## rutile GeO<sub>2</sub> (P42/mnm) containing 1.5×10²¹ cm⁻³ substitutional Ta on Ge sites (4.17% site fraction), periodic array of neutral dopants, at the undoped r2SCAN lattice, site symmetry mmm
DFT (r2SCAN) results
remark: not checked against measurements
mean Ta nearest-neighbour bond length: 1.990 Å
shortest distance from Ta to an atom in its first coordination shell: 1.984 Å
d<sub>max</sub>(Ta–NN): 1.993 Å
magnitude of the Ta off-centring from the lattice site: 0.00 Å
spin magnetic moment per dopant atom: 0.86 μ_B
average nearest-neighbor distance of the replaced atom in the undoped crystal: 1.888 Å